First-principles data

Task: estimate the SOGGA result for Ni substituting for Co in WCo in P63/mmc (1 in 18).
Answer: substitution energy E$_{sub}$ 0.1 eV

Task: estimate the DFT-r2SCAN result for Ag replacing Pd (site 1 of 4) in Pd$_9$Al$_2$Bi in P4/mmm (site fraction 1/36).
Answer: substitution energy E$_{sub}$ 0.7 eV

Task: estimate the DFT-PBEsol result for Sc replacing Zr (13-fold site) in Zr$_6$CoSn$_2$ in P-62m (site fraction 1/18).
Answer: substitution energy E$_{sub}$ 0.0 eV

Task: estimate the r2SCAN+SOC result for La replacing Ta in Ta$_3$Sn in Pm-3n (site fraction 1/24) (remark: doubtful: it includes the strain energy of another functional's geometry).
Answer: substitution energy E$_{sub}$ 2.3 eV

Q: What does DFT-HSE06 give for Nb replacing Ta in Ti$_2$TaRu$_4$Al in R3m (site fraction 1/4)?
A: The substitution energy E$_{sub}$ is 0.4 eV.

Task: estimate the r2SCAN+D4+SOC result for I replacing S (site 2 of 3) in ordered CdS$_{0.6}$Te$_{0.4}$ in R3m (site fraction 1/12) (remark: doubtful: it includes the strain energy of another functional's geometry).
Answer: substitution energy E$_{sub}$ 1.1 eV

Q: What does DFT (LDA) give for Si replacing Sn (site 2 of 2) in FeSn$_2$ (iron distannide) in Fmmm (site fraction 1/24) (remark: doubtful: it includes the strain energy of another functional's geometry)?
A: The substitution energy E$_{sub}$ is 0.2 eV.

Q: What does r2SCAN+SOC give for Al replacing In in Ni$_3$InN in Pm-3m (site fraction 1/8)?
A: The substitution energy E$_{sub}$ is -0.6 eV.

Q: What does optB88-vdW give for Sr replacing Nb in D022 NbPd$_3$ (site fraction 1/9) (remark: doubtful: it includes the strain energy of another functional's geometry)?
A: The substitution energy E$_{sub}$ is 0.4 eV.

Q: What does DFT-PBEsol give for Ge replacing Si (6-fold site) in TiTaSi in P31m (site fraction 1/9)?
A: The substitution energy E$_{sub}$ is 0.4 eV.

Q: What does DFT-r2SCAN give for W replacing Nb (next to 8 Mn and 6 Nb) in Nb$_3$Mn$_2$Ru in P4/mmm (site fraction 1/12)?
A: The substitution energy E$_{sub}$ is 0.8 eV.

Task: estimate the PET-OMat-S (machine-learned potential) result for Ga replacing Ge (next to 5 Ni and 4 Pt) in PtNi$_3$Ge$_2$ in P4mm (site fraction 1/8).
Answer: substitution energy E$_{sub}$ -0.2 eV

Task: estimate the DFT-PBEsol result for Cu replacing Si in LaPd$_2$Al$_4$Si in P4/nmm (site fraction 1/4) (remark: doubtful).
Answer: substitution energy E$_{sub}$ 1.3 eV

Task: estimate the MACE-MPA-0 (machine-learned potential) result for Si replacing As in Ca$_3$AsP$_2$ in P-62m (site fraction 1/6).
Answer: substitution energy E$_{sub}$ 1.5 eV

Q: What does mBEEF give for In substituting for Au in L12 AuCu3 in Pm-3m (1 in 8) (remark: doubtful: it includes the strain energy of another functional's geometry)?
A: The substitution energy E$_{sub}$ is 0.6 eV.

Task: estimate the PET-OMAD-S (machine-learned potential) result for As substituting for Ge in CaAu2Ge2 in I4/mmm (1 in 10).
Answer: substitution energy E$_{sub}$ 0.1 eV

Q: What does DFT-PBEsol give for Cs replacing K in ordered K$_{0.5}$Na$_{0.5}$CdSb in P-3m1 (site fraction 1/4)?
A: The substitution energy E$_{sub}$ is -0.1 eV.

Q: What does MS1 give for Rh substituting for Al in A15 Nb3Al in Pm-3n (1 in 8) (remark: doubtful: it includes the strain energy of another functional's geometry)?
A: The substitution energy E$_{sub}$ is -0.8 eV.

Task: estimate the DFT (LDA) result for Ge substituting for Si in B20 NiSi in P213 (1 in 16) (remark: doubtful: it includes the strain energy of another functional's geometry).
Answer: substitution energy E$_{sub}$ 0.7 eV

Q: What does DFT-r2SCAN give for Ir replacing Nb (6-fold site) in hexagonal perovskite Ba$_5$Nb$_4$O$_{15}$ (site fraction 1/4) (remark: doubtful)?
A: The substitution energy E$_{sub}$ is 8.2 eV.

Q: What does DFT (LDA) give for Mn replacing Si (next to 3 Ge and 1 Sn) in Sn$_5$Ge$_4$Si$_3$ in P3m1 (site fraction 1/9) (remark: doubtful)?
A: The substitution energy E$_{sub}$ is 1.7 eV.

Q: What does DFT-r2SCAN give for Si replacing Ga in Ca$_3$Ir$_2$Ga in R-3c (site fraction 1/4)?
A: The substitution energy E$_{sub}$ is -0.6 eV.

Q: What does MACE-MPA-0 (machine-learned potential) give for Ag replacing Ir in Y$_4$IrIn in F-43m (site fraction 1/4)?
A: The substitution energy E$_{sub}$ is 1.7 eV.

Q: What does DFT-PBEsol give for Sb replacing Se (site 2 of 10) in a sheet of ordered Hf$_{0.6}$Zr$_{0.2}$Ti$_{0.2}$Se$_2$ (site fraction 1/20) (remark: doubtful: it relaxed to a cell whose proportions differ from the given one's by over 8%)?
A: The substitution energy E$_{sub}$ is 2.2 eV.